First-principles data

Calculations on the reaction O-H* + Ru(EtCp)2 → O-Ru(EtCp)* + EtCpH (Ru(EtCp)2 = bis(ethylcyclopentadienyl)ruthenium) on aminated m-HfO2(001) (3.8 μ-NH2 and 3.8 μ-OH per nm²) (A = 1.06 nm², P = 10 Pa) with transition-state theory on optB88-vdW//r²SCAN+rVV10 (remark: r2SCAN+rVV10 missed its lab check on sticking probabilities; a higher saddle may lie on the way; crowded by its periodic images; the slab has a lower form) yield an Arrhenius activation energy for reaction from the adsorbed state (250 °C) of 2.14 eV, a log10 k_fwd (k_fwd in s⁻¹, adsorbed reactant) at 250 °C of -7.4, a log10 of the reverse rate constant in s⁻¹ at 250 °C of 6.0 and a log10 of the reaction probability per surface collision at 250 °C of -15.5.